Computed values

| crystal | space group | system | method | result |
|---|---|---|---|---|
| Al1 Au1 Li1 Sc1 | F-43m | (110) face, 9.0 Å film | DFT-PBEsol | specific surface energy 1.43 J m-2 |
| Nb1 Ru1 Ta2 | Fm-3m | - | DFT-PBEsol | ΔHf -0.27 eV atom⁻¹ |
| Ba1 O8 Sn2 Sr3 | Cm | - | SevenNet-l3i5 (machine-learned potential) | largest normal-mode wavenumber at the simulation cell's Brillouin-zone center 680.7 cm-1; formation energy referenced to the Cmce phases of Sr2SnO4 and Ba2SnO4 11.94 meV atom⁻¹ |
| C1 Ge1 Si3 | Cm | neutral missing germanium atom (next to 3 C and 1 Si), 40-atom cell, from the pure elements | SevenNet-0 (machine-learned potential) | E_form 2.70 eV |